Calculated properties

* single H atom adsorbed on free-standing puckered SnS monolayer: r²SCAN+rVV10 (remark: such values missed their lab check) (-/+) transition level above the valence band 0.99 eV, (-/+) transition level below the conduction band 0.88 eV, (+1/-1) charge transition level relative to the vacuum level -3.96 eV
* bare Ir(111) surface, C atom (bonded to H, 2 C and Ru; one of 6 alike) of intact adsorbed RuCp2, coverage 0.98 per nm²: r²SCAN ΔSCF on r²SCAN+rVV10 geometries (remark: its lab check passed, but had no case like this; partly dissociated, with a bond stretched by over 18%; at best metastable, as a reacted form is lower) C 1s BE (vs. E_F, one-point calibration to experiment) 284.32 eV
* junction of amorphous HfO2 and amorphous SiO2 between TiN(001) slabs with its oxygen content raised by 1.7 atoms per square nanometer, Ti atom (bonded to 1 O at 2.02 Å and 5 N at 2.03 to 2.22 Å; bonded to the added O; in the electrode's outer plane against the amorphous HfO2) at interstitial O (2.0 Å into the amorphous HfO2 from the electrode's outer plane) in a stack: r²SCAN (remark: one small model of the interface; includes a wider rearrangement of the stack; atoms move off their sites) Bader charge on Ti in the ground state 1.99 e
* Si(100)-(2×1), with one F on each dimer atom, etch step (*Si)2(*SiF)GeF + F2(g) → (*Si)(*SiF)GeF2 + *SiF (F2 breaking the Ge-Si back bond; Ge in place of the reacting Si atom), 1.18 nm² cell: r²SCAN+rVV10 (remark: not checked against measurements) ΔE_rxn (separated reactants → product) -6.43 eV
* normal spinel magnesium aluminium oxide, Cu_Al: HSE (remark: this method missed its lab check on levels) free-to-bound emission linewidth at 300 K (electron capture in charge state 0) 0.78 eV
* the reaction Ti(CH3CH(CH3)O)4* → Ti(CH3CH(CH3)O)3* + CH3CH(CH3)O* on Al-terminated Al3Ti(110): harmonic transition-state theory on r²SCAN+rVV10//rev-vdW-DF2 (remark: the same calculation in rev-vdW-DF2 missed its lab check on barriers) log10(k_1/s⁻¹), forward step, T = 200 °C 4.6, log10(k_1/s⁻¹), forward step, T = 300 °C 6.2, log10(k_1/s⁻¹), forward step, T = 400 °C 7.3, log10 k_b (s⁻¹ per site, unit coverages) at 300 °C 5.1, log10 of the reactive uptake coefficient per gas-surface collision at T = 300 °C 0.0
* elementary step SiCl3CH3* + * → CH3* + SiCl3* on Si-terminated Mo3Si(110): harmonic transition-state theory on RPBE//rev-vdW-DF2 (remark: only an estimate, as no saddle converged; further bonds break past the saddle; the reactant is unbound in this method, so this means little) log10(k_1/s⁻¹), forward step, T = 200 °C -7.3, log10(k_1/s⁻¹), forward step, T = 300 °C -3.8, log10(k_1/s⁻¹), forward step, T = 400 °C -1.3
* B-Nb2O5 (C2/c), interstitial Ti: DD-RSH-CAM (remark: a lower state may be missing; this method missed its lab check on levels) spectral width of the emission at T = 300 K (h⁺ capture, initial q = +3) 0.79 eV